- WOBr3 in C2/m, +2% uniaxial strain along [100], other dimensions held: r²SCAN+rVV10 (remark: without LO-TO splitting) highest zone-center phonon frequency 535 cm⁻¹